r2SCAN with half a core hole run on amorphous 2:1:2 indium-gallium-zinc oxide, O atom (neighbours Ga at 1.88 Å (which has 4 O), Ga at 1.89 Å (4 O), Zn at 1.99 Å (4 O)), pristine, quenched model 1, 1 eV broadening, energies calibrated against the measured ZnO peak (remark: not checked against measurements; a learned potential made the glass) finished: O K-edge XANES peak height (absolute cross section, peak 1 of 3) = 1.31 Mb, O K-edge absorption cross section at the 2nd of 3 peaks = 1.40 Mb, peak absorption cross section σ_peak at the oxygen K edge (3rd peak out of 3) = 0.48 Mb